Computed values

Q: What does DFT-r2SCAN give for AlSnTaO6 in P-31c?
A: The distance to the next valence band is 0.04 eV.

Task: estimate the DFT-r2SCAN result for safflorite (cobalt diarsenide) in Pnnm, No. 58.
Answer: permittivity at 633 nm (ε1) 20 and permittivity at 633 nm (ε2) 14

Q: What does DFT-r2SCAN give for triclinic GaS3Sr in P-1, No. 2?
A: The electron mass (at 31° from [1−1−1]) is 0.60 m_e, the electron mass (at 19° from [101]) is 1.1 m_e and the electron mass (at 7° from [110]) is 1.8 m_e.

Task: estimate the DFT-r2SCAN result for tetragonal Ga5Ir4Pd in P4/mmm, No. 123.
Answer: field gradient Vzz (Pd) 2.84 ×10²¹ V/m², field gradient's asymmetry (Pd) 0.00, quadrupole coupling size (Pd) 45.4 MHz and highest NQR line (Pd) 13.6 MHz

Q: What does DFT-HSE06 give for monoclinic Ho2Li3Se6Tb in C2/m, No. 12 (remark: 4f levels left out)?
A: The calculated least direct gap is 2.96 eV.

Task: estimate the DFT-HSE06 result for monoclinic Ag2MnSe6V2 in C2/m, No. 12.
Answer: calculated band gap 0.00 eV

Q: What does r2SCAN+rVV10 give for nitronium nitrate (nitrogen(V) oxide)?
A: The electrons per atom (filled shells, N 2p) is 2.0, the band centre from the valence band top (filled shells, N 2p) is -9.99 eV, the electrons per atom (filled shells, O 2p) is 4.1 and the band centre from the valence band top (filled shells, O 2p) is -4.79 eV.

Q: What does r2SCAN+rVV10 give for monoclinic MnNa3Pu2Se6 in C2/m, No. 12?
A: The band centre from the Fermi level (filled shells, Se 4p) is -2.60 eV.

Task: estimate the DFT-r2SCAN result for hexagonal Hf3N2Sn in P63/mmc, No. 194.
Answer: unscreened plasma energy of free electrons 3.85 eV, least unscreened plasma energy over polarisations 3.50 eV, lowest plasmon 16.08 eV, plasmonic quality −ε1/ε2 at 633 nm 0.25, sunlight absorbed by an opaque piece 39 % and daylight through a 10 nm film 17 %

Task: estimate the r2SCAN+rVV10 result for TaS3 in P21/m.
Answer: elastic constant (C11) 66.8 GPa, elastic constant (C12) 23.9 GPa, elastic constant (C13) 49.2 GPa, elastic constant (C22) 215 GPa, elastic constant (C23) 29.7 GPa and elastic constant (C33) 119 GPa

Task: estimate the r2SCAN+rVV10 result for the 151Eu Mössbauer spectrum of RbEuAsS3 in P21/c.
Answer: isomer shift against EuF3 (Eu) -12.1 mm/s, quadrupole coupling (Eu) 10.81 mm/s, field gradient Vzz (Eu) 8.60 ×10²¹ V/m² and field gradient's asymmetry (Eu) 0.70

Task: estimate the DFT-HSE06 result for trigonal InSe3Y in P3m1, No. 156.
Answer: calculated band gap 1.45 eV